Simulation summary

Compound & Case & Functional & Remark & Zn 2p3/2 chemical shift referenced to the substrate's own Zn 2p3/2 line [eV] \\
\hline
(0001) face of wurtzite-structure ZnO after hydroxylation, carrying 5.6 OH bridges per nm² & surface Zn atom (bonded to 4 O; 1.3 Å below the adsorbate-free surface's top heavy atom; one of 3 alike) beside intact adsorbed Mo(CO)6, adsorbate coverage of 0.92 per nm² & HSE06 ΔSCF on r2SCAN+rVV10 geometries & its lab check passed, but had no case like this; the slab has an unscreened polarization field; the slab's own field lowers the top's lines by roughly 0.2 eV against the substrate's; a bond of the surface opens & 0.43 \\